1. KMn2SbSe [I4mm]: r2SCAN+rVV10, averaged at 300 K average effective mass of holes 0.40 mₑ
2. tetragonal Sr<sub>2</sub>MgMoO<sub>6</sub>: r2SCAN, averaged at 300 K average effective mass of holes 2.18 mₑ
3. NaMnP [P4/nmm]: r2SCAN+rVV10, averaged at 300 K average effective mass of holes 0.77 mₑ
4. rock salt CrN: r2SCAN, averaged at 300 K average effective mass of holes 1.04 mₑ
5. AgCrGeS4 [Pm]: r2SCAN, averaged at 300 K average effective mass of holes 1.15 mₑ
6. NiCr<sub>2</sub>S<sub>4</sub> [C2/m]: r2SCAN, averaged at 300 K average effective mass of holes 0.71 mₑ
7. AlGeTe [R-3m]: r2SCAN+D4, averaged at 300 K average effective mass of holes 0.37 mₑ
8. ordered Ag<sub>2</sub>Se<sub>0.5</sub>S<sub>0.5</sub> [P2<sub>1</sub>/m]: a calculation of effective masses (r2SCAN on HSE06's structure, without spin-orbit coupling) average effective mass of holes 0.62 mₑ, DOS effective mass of electrons m<sub>de</sub> 0.60 mₑ, lightest principal electron mass 0.34 mₑ, effective electron mass m<sub>n</sub>* in the direction of largest mass 0.58 mₑ, energy of the next band above the CBM at the same k-point, relative to the CBM 0.59 eV, hole density-of-states effective mass 0.79 mₑ
9. InGaTe2 [P63mc]: a calculation of effective masses (r2SCAN on HSE06+D3's structure, without spin-orbit coupling) average effective mass of holes 0.23 mₑ, DOS effective mass of electrons m<sub>de</sub> 0.57 mₑ, lightest principal electron mass 0.25 mₑ, effective electron mass m<sub>n</sub>* in the direction of largest mass 0.26 mₑ, energy of the next band above the CBM at the same k-point, relative to the CBM 0.86 eV, hole density-of-states effective mass 0.43 mₑ
10. BiI<sub>2</sub>Br [C2/m]: r2SCAN+D4, averaged at 300 K average effective mass of holes 1.58 mₑ
11. Rb<sub>2</sub>HgCdBr<sub>6</sub> [Fm-3m]: r2SCAN+rVV10, averaged at 300 K average effective mass of holes 0.59 mₑ
12. CaIn<sub>2</sub>P<sub>2</sub> [P-3m1]: r2SCAN, averaged at 300 K average effective mass of holes 0.27 mₑ
13. BaS [P6<sub>3</sub>/mmc]: r2SCAN, averaged at 300 K average effective mass of holes 0.61 mₑ
14. 2H-CuScO<sub>2</sub>: a calculation of effective masses (r2SCAN on HSE06's structure, without spin-orbit coupling) average effective mass of holes 3.29 mₑ, DOS effective mass of electrons m<sub>de</sub> 2.27 mₑ, lightest principal electron mass 1.06 mₑ, effective electron mass m<sub>n</sub>* in the direction of largest mass 1.21 mₑ, energy of the next band above the CBM at the same k-point, relative to the CBM 0.72 eV, hole density-of-states effective mass 19.70 mₑ
15. SrMgSn2O6 [R3]: a calculation of effective masses (r2SCAN on HSE06's structure, without spin-orbit coupling) average effective mass of holes 4.61 mₑ, DOS effective mass of electrons m<sub>de</sub> 0.33 mₑ, lightest principal electron mass 0.31 mₑ, effective electron mass m<sub>n</sub>* in the direction of largest mass 0.39 mₑ, energy of the next band above the CBM at the same k-point, relative to the CBM 3.70 eV, hole density-of-states effective mass 14.40 mₑ
16. InSnSeBr [P4/nmm]: r2SCAN, averaged at 300 K average effective mass of holes 0.59 mₑ
17. TlOBr [Pmmn]: r2SCAN+rVV10, averaged at 300 K average effective mass of holes 1.52 mₑ
18. BaCdSe<sub>2</sub> [P3m1]: r2SCAN+rVV10, averaged at 300 K average effective mass of holes 1.67 mₑ
19. Cd<sub>3</sub>(BO<sub>3</sub>)<sub>2</sub> [R-3c]: r2SCAN+rVV10, averaged at 300 K average effective mass of holes 6.22 mₑ
20. Li<sub>7</sub>BiO<sub>6</sub> [R3m]: r2SCAN, averaged at 300 K average effective mass of holes 2.02 mₑ
21. Cu<sub>2</sub>SiSeS<sub>2</sub> [Imm2]: r2SCAN, averaged at 300 K average effective mass of holes 0.85 mₑ
22. MnSbS<sub>2</sub>Cl [Pnma]: r2SCAN+rVV10, averaged at 300 K average effective mass of holes 2.44 mₑ
23. ordered Si<sub>3</sub>I<sub>0.5</sub>Br<sub>0.5</sub> [P2/m]: r2SCAN+D4, averaged at 300 K average effective mass of holes 0.51 mₑ
24. Zn<sub>2</sub>(SO<sub>4</sub>)S [I-42d]: r2SCAN, averaged at 300 K average effective mass of holes 4.64 mₑ
25. ZrSnS<sub>3</sub> [Pnma]: r2SCAN+rVV10, averaged at 300 K average effective mass of holes 0.83 mₑ
26. MgThS<sub>3</sub> [Cmcm]: a calculation of effective masses (r2SCAN on HSE06's structure, without spin-orbit coupling) average effective mass of holes 0.50 mₑ, DOS effective mass of electrons m<sub>de</sub> 1.11 mₑ, lightest principal electron mass 0.98 mₑ, effective electron mass m<sub>n</sub>* in the direction of largest mass 1.16 mₑ, energy of the next band above the CBM at the same k-point, relative to the CBM 0.79 eV, hole density-of-states effective mass (r2SCAN) 0.62 mₑ
27. 2H-Ge<sub>0.5</sub>Si<sub>0.5</sub>: r2SCAN+rVV10, averaged at 300 K average effective mass of holes 0.36 mₑ
28. rock salt ScN [Fm-3m]: a calculation of effective masses (r2SCAN on HSE06's structure, without spin-orbit coupling) average effective mass of holes 0.42 mₑ, DOS effective mass of electrons m<sub>de</sub> 0.73 mₑ, lightest principal electron mass 0.25 mₑ, effective electron mass m<sub>n</sub>* in the direction of largest mass 0.25 mₑ, energy of the next band above the CBM at the same k-point, relative to the CBM 4.85 eV, hole density-of-states effective mass 0.97 mₑ
29. ScOI [Pmmn]: r2SCAN+D4, averaged at 300 K average effective mass of holes 0.91 mₑ
30. delafossite CuFeO2 [R-3m]: r2SCAN+U, averaged at 300 K average effective mass of holes 3.63 mₑ
31. ordered Sr<sub>1.25</sub>Ca<sub>0.75</sub>Si [Pm]: r2SCAN, averaged at 300 K average effective mass of holes 0.93 mₑ
32. Cd<sub>2</sub>ZnTeO<sub>6</sub> [R3]: r2SCAN+rVV10, averaged at 300 K average effective mass of holes 4.61 mₑ